Calculated properties

With PET-OMat-S (machine-learned potential), we obtain for tetragonal titanium vanadium nitride (TiVN) (#129) a bulk modulus of 212 GPa. Calculations on hexagonal Be-Zr compound Be5Zr (#191) with PET-OMAD-S (machine-learned potential) yield a bulk modulus of 113 GPa.